First-principles data

crystal; symmetry; system; method; result
corundum (Al2O3); -; C_{Al}–F_{O} center, charge +3, spin 1/2, about C1 symmetry, nucleus: Al with 5 O at 1.81 to 2.00 Å, 2.0 Å from the atom with the most spin; PBEsol on HSE06 geometries; "²⁷Al C_Q 7.81 MHz; atomic spin population (Voronoi partitioning) -0.004 electrons"
wurtzite AlN; P63mc; B on Al's site next to interstitial N, charge +2, spin 1/2, about Cs symmetry, nucleus: Al with 4 N at 1.85 to 2.09 Å, 2.98 Å from the atom with the most spin, mean of 2 alike; HSE06 hybrid DFT; "²⁷Al C_Q 13.2 MHz; asymmetry parameter η 0.26; atomic spin population (Voronoi partitioning) 0.021 electrons; integrated s spin density inside the atomic PAW sphere 0.003 electrons; p-orbital spin population in the atom's PAW sphere 0.009 electrons; d contribution to the site's PAW-sphere spin magnetisation 0.003 electrons"